Q: What does RPBE//r2SCAN+rVV10 give for the reaction APTES → Si(OEt)2(C3H8N)* + OEt* (APTES = (3-aminopropyl)triethoxysilane) on bare Ru(0001) (1.01 nm² cell) (remark: not checked against measurements)?
A: The energy of the adsorbed products relative to the separated reactants is 0.71 eV.

Q: What does rev-vdW-DF2//r2SCAN+rVV10 give for the reaction AsH3 → AsH2* + H* (with the H going to the surface's O, opening one of the surface's Si-O bonds) on amorphous SiO₂ after drying, with exposed, strained Si and a free OH coverage of 1.4 per nm² (simulation cell cross-section 1.45 nm²) (remark: not checked against measurements; one patch of a glass that a learned potential made; the slab has a lower form)?
A: The energy of the adsorbed products relative to the separated reactants is -1.17 eV.

Task: estimate the r2SCAN+rVV10//rev-vdW-DF2 result for *Mo(NH₂)Br → *MoBr + *NH₂ on β-Mo₂N(001) (Mo/N-terminated) (remark: this method puts whole depositions too far uphill; the program warned about an electronic state).
Answer: surface reaction energy ΔE, each adsorbate in its own cell 0.76 eV

Task: estimate the r2SCAN+rVV10//rev-vdW-DF2 result for CH₃CH₂CHC* → CH₃CHCHC* + H* on Al/Sc-terminated Al₃Sc(111) (remark: not checked against measurements).
Answer: surface reaction energy ΔE, each adsorbate in its own cell 0.24 eV

Task: estimate the RPBE//rev-vdW-DF2 result for the H-transfer step from adsorbed CH₃CH₂C(O)CHCCHCH to the Ir(211) surface, CH₃CH₂C(O)CHCCHCH* → CH₃CH₂C(O)CHCCHC* + H* (remark: not checked against measurements).
Answer: surface reaction energy ΔE, each adsorbate in its own cell -0.29 eV

Q: What does optB88-vdW//rev-vdW-DF2 give for the Langmuir–Hinshelwood step Al(CH₃)₃* + RhF₆* → Al(CH₃)₃F* + RhF₅* on Rh(111) (remark: this method puts whole depositions too far uphill; a bond is so stretched that an adsorbate may be little more than its pieces; a pose with a barely broken bond is lower)?
A: The surface reaction energy ΔE, each adsorbate in its own cell is -1.46 eV.

Q: What does r2SCAN+rVV10//rev-vdW-DF2 give for SiBr₂(CH₃)₂(a) → SiBr₂CH₃(a) + CH₃(a) on the molybdenum (110) surface (remark: not checked against measurements)?
A: The surface reaction energy ΔE, each adsorbate in its own cell is -0.12 eV.

Task: estimate the rev-vdW-DF2//r2SCAN+rVV10 result for the reaction [C2H5O]* + Ru(tmm)(CO)3 → [C2H5O]Ru(tmm)(CO)2* + CO (Ru(tmm)(CO)3 = tricarbonyl(trimethylenemethane)ruthenium) at a full inhibitor layer of ethanol (bound by EtOH + OH* → C2H5O* + H2O; 5.9 per nm²), less one molecule per cell, on a-HfO₂ with a surface OH coverage of 6.7 per nm² (simulation cell cross-section 1.19 nm²) (remark: not checked against measurements; one patch of a glass that a learned potential made).
Answer: energy of the adsorbed products relative to the separated reactants 1.82 eV and ΔE, separated reactants → separated products 2.23 eV

Q: What does rev-vdW-DF2 give for the surface step NH₃* + O* → NH₂* + OH* on the N/Ti-terminated (100) face of TiN (remark: not checked against measurements)?
A: The surface reaction energy ΔE, each adsorbate in its own cell is 0.22 eV.

Task: estimate the r2SCAN+rVV10//rev-vdW-DF2 result for H abstraction from AlH(N(CH₃)₃)* by the W(110) surface giving Al(N(CH₃)₃)* + H* (remark: this method puts whole depositions too far uphill).
Answer: surface reaction energy ΔE, each adsorbate in its own cell -0.26 eV

Task: estimate the r2SCAN+rVV10//rev-vdW-DF2 result for the reaction TiF* → Ti* + F* on Si-terminated C49-TiSi2(021) (axes a < c < b) (remark: this method puts whole depositions too far uphill).
Answer: surface reaction energy ΔE, each adsorbate in its own cell 0.84 eV

Task: estimate the RPBE//rev-vdW-DF2 result for the reaction Mo(PF3)5* → Mo(PF3)4* + PF3* on Si-terminated tetragonal MoSi2(112) (remark: this method puts whole depositions too far uphill; the surface itself rearranges).
Answer: surface reaction energy ΔE, each adsorbate in its own cell 0.41 eV

Q: What does rev-vdW-DF2//r2SCAN+rVV10 give for the reaction I* + H* → HI(g) (recombinative desorption) at the two atoms of one dimer (Ge-I and Ge-H) on otherwise H-covered Si(001) with a (2×1) reconstruction (periodic surface cell, 2.36 nm²) (remark: not checked against measurements; a structure isn't fully relaxed)?
A: The energy change of reaction up to the adsorbed products is 2.23 eV and the energy needed to release the adsorbed product into the gas phase is -0.04 eV.

Task: estimate the HSE06-D3(BJ)//r2SCAN+rVV10 result for the reaction AsH2* + H* → AsH* + H2(g) (elimination from an adsorbed fragment; the group's H leaves with the other site's H) at neighbouring atoms of two dimers in one row (Si-AsH2 and Si-H) on otherwise H-covered Si(001) with a (2×1) reconstruction (periodic surface cell, 2.36 nm²) (remark: not checked against measurements).
Answer: E_rxn to the isolated products, best site sampled 1.29 eV

Q: What does optB88-vdW//rev-vdW-DF2 give for TaF₅(ads) → TaF₄(ads) + F(ads) on Al-terminated Al₃Ta(110) (remark: this method puts whole depositions too far uphill)?
A: The surface reaction energy ΔE, each adsorbate in its own cell is -0.10 eV.